compound	space group	case	theory	remark	result
CoTeI	Pmmn, orthorhombic	sheet, 3L	rVV10	-	density of states within about 0.2 eV of the Fermi level 0.503 states/eV per atom
RhAl8	I4/mmm, tetragonal	(101) face, 10.7 Å slab	rev-vdW-DF2	-	density of states within about 0.2 eV of the Fermi level 0.407 states/eV per atom
PtTe	P4_2/mmc, tetragonal	-	r2SCAN+SOC	-	density of states within about 0.2 eV of the Fermi level 0.091 states/eV per atom
Hf3Ir2RhAl3	P-62m, hexagonal	(10-10) face, 12.4 Å slab	MS-PBEl	-	density of states within about 0.2 eV of the Fermi level 0.624 states/eV per atom
Rh4Pt5	I4/mmm, tetragonal	-	HSE06	-	density of states within about 0.2 eV of the Fermi level 1.283 states/eV per atom
Ti6In2N	Fm-3m, cubic	(111) face, 19.1 Å slab	PBEsol	-	density of states within about 0.2 eV of the Fermi level 1.420 states/eV per atom
LaFeSn3	I4mm, tetragonal	(100) face, 4.7 Å slab	r2SCAN	-	density of states within about 0.2 eV of the Fermi level 0.388 states/eV per atom; spin polarisation near the Fermi level -54.39 %; largest spin moment on one atom 2.856 μB
BaLa2Co	R3m, rhombohedral	-	r2SCAN	-	density of states within about 0.2 eV of the Fermi level 0.928 states/eV per atom; mean Fermi velocity 2.987 10⁵ m/s; shear modulus (Hill average) 4.98 GPa; Young's modulus (Hill average) 13.82 GPa; elastic constant C11 32.85 GPa; elastic constant C12 26.03 GPa
Sc2InSe	P6_3/mmc, hexagonal	(11-20) face, 9.1 Å slab	BEEF-vdW	-	density of states within about 0.2 eV of the Fermi level 0.827 states/eV per atom
Co5CuAl6	Cmmm, orthorhombic	(010) face, 12.1 Å slab	PBEsol	-	density of states within about 0.2 eV of the Fermi level 0.544 states/eV per atom; largest spin moment on one atom 0.000 μB
Heusler MgNi2In	-	-	HSE06	-	density of states within about 0.2 eV of the Fermi level 0.393 states/eV per atom; mean Fermi velocity 8.800 10⁵ m/s
TaNbWRu	F-43m, cubic	-	r2SCAN	doubtful	density of states within about 0.2 eV of the Fermi level 0.397 states/eV per atom